First-principles data

Formula & System & Theory & Bader charge on the reacting Sb atom in the transition state [e] & Bader charge on the reacting Ga atom in the transition state [e] & Bader charge on the reacting Bi atom in the transition state [e] & Bader charge on the reacting C atom in the transition state [e] \\
\hline
clean GaSb (110) & reaction Bi(CH3)3(g) → Bi(CH3)2* + CH3* (dissociative adsorption; Bi(CH3)2 goes to the Sb atom and CH3 to the Ga atom) at two bonded surface atoms (bare Ga and bare Sb), A = 1.58 nm² per surface cell & r2SCAN+rVV10 & -0.42 & 0.51 & 1.09 & -0.44 \\